When orthorhombic MoCoSiGe (#25) is calculated with PBEsol (remark: doubtful: it includes the strain energy of another functional's geometry), the E_form is -0.16 eV per atom.
When monoclinic MgHg3S3Se (#6) is calculated with PBE (remark: doubtful), the E_form is -0.43 eV per atom.
We ran PBE on orthorhombic Mn5SnGe2 (manganese tin germanide) (#55) and found that its E_form is 0.07 eV per atom.
When Ta3Al5 (Pmmm) is calculated with PET-OMAD-S (machine-learned potential), the E_form is -0.24 eV per atom.
When HfGeSiO6 (P2) is calculated with LDA (remark: doubtful: it includes the strain energy of another functional's geometry), the E_form is -2.73 eV per atom.
When tetragonal Al3P2As (#119) is calculated with PBEsol, the E_form is -0.52 eV per atom.
When Sr2ZrTiO6 (P4/mmm) is calculated with PBEsol, the E_form is -3.27 eV per atom.
We ran SevenNet-l3i5 (machine-learned potential) on tetragonal Mn-Fe-Pt-Ni compound MnFePt3Ni3 (#115) and found that its E_form is -0.16 eV per atom.